Calculated properties

Ta grain-boundary diffusion in the (10-12)[1-210] symmetric tilt GB of HCP Ru | PBEsol (remark: the same calculation in r2SCAN missed its lab check) | Em(Ta_Ru–V_Ru) along [1-210] 2.57 eV | Em(Ta_Ru–V_Ru) along [10-1-1] 3.13 eV